Calculated properties

PbCdS2 (space group R-3m); PET-MAD-S 1.6 (machine-learned potential); formation energy -0.72 eV per atom